Simulation summary

[DFT (r2SCAN)] orthorhombic PbCaGe (010) surface in Cmcm: surface energy σ = 0.35 J/m2
[hybrid DFT (HSE06)] Ra2Sr2Ta3NbO14 in Pmm2: V/N = 14.8 Å³/atom
[DFT (r2SCAN)] hexagonal ordered Hf₀.₇₅Zr₀.₂₅N in P6₃/mmc: surface energy of the most stable facet and termination in the N-rich limit = 1.62 J/m2, WF of the most easily formed facet in its most stable termination at the nitrogen-rich chemical potential limit = 3.97 eV
[r2SCAN+rVV10] La3InTe2 in Immm, (105) surface: surface energy σ = 0.79 J/m2
[HSE06+D3] rhombohedral Mo₁₃NiS₂₆ in R3: V/N = 16.6 Å³/atom
[r2SCAN+rVV10] CsSc3Zr4N8 in P2/m: modulus of elasticity in shear = 117 GPa, Young's modulus E = 289 GPa
[hybrid DFT (HSE06)] ScAlO3 perovskite in Pnma: Heyd–Scuseria–Ernzerhof (HSE06) bulk modulus B = 229 GPa, modulus of rigidity from HSE06 = 131 GPa, Young's modulus E from the HSE06 hybrid functional = 330 GPa [experimental value: bulk modulus = 218 GPa (GdFeO3-type perovskite, isothermal, from high-pressure compression), shear modulus = 140 GPa (perovskite, isotropic aggregate value)]
[DFT (r2SCAN)] cubic Al₂FeTc (311) surface in Fm3̄m: surface energy σ = 2.30 J/m2